First-principles data

At the r²SCAN+U level, the cerium vanadium oxide CeVO4 in No. 141 shows a formation energy from the elements of -3.2 eV/atom.

At the r²SCAN+U level, Mn2As2O7 in No. 5 shows a net magnetization of 0.0 μB/atom.

According to HSE06, intermetallic CsRbAu2 in No. 225 has a calculated band-gap energy of 0.7 eV.

At the r²SCAN+rVV10 level, BiSb3Te3 in No. 160 shows a V/N of 33 Å^3/atom.

At the r²SCAN level, the cesium sodium gallium hydride Cs2NaGaH6 in No. 225 shows a V/N of 16 Å^3/atom.

According to r²SCAN, the sodium lithium manganese fluoride NaLiMn2F6 in No. 7 has a maximum local magnetic moment of 4.20 μ_B, a spontaneous magnetization of 0.00 T and an energy gain of the FM state over the most stable alternative spin configuration of -29.8 meV per magnetic atom.

According to r²SCAN, Fe3WN4 in Pm-3m has a ρ_calc of 8.94 g/cm³, a cohesive energy (E_coh) of 5.22 eV/atom and a total density of states (TDOS) at EF of 0.318 per eV per atom.

According to r²SCAN+rVV10, BaCu2SnSe4 in Ama2 has a ρ_calc of 5.56 g/cm³, a decomposition energy ΔEd (compound minus competing phases) of 4 meV atom⁻¹ and a cohesive energy (E_coh) of 3.97 eV/atom. In the lab, it shows a density of 5.555 g/cm³ (orthorhombic, calculated from X-ray cell).